Computed values

Formula & Symmetry & Theory & Result \\
\hline
Sc5CAs2 & Pbam & r2SCAN meta-GGA & avg. Bader charge (Sc) 1.34 e; avg. Bader charge (C) -2.48 e; avg. Bader charge (As) -2.10 e \\
orthorhombic intermetallic Ni$_8$Ga$_2$Al & No. 71 & r2SCAN meta-GGA & closest Ni–Ga contact distance 2.42 angstrom; closest Ni–Al contact distance 2.47 angstrom; closest Ni–Ni contact distance 2.47 angstrom \\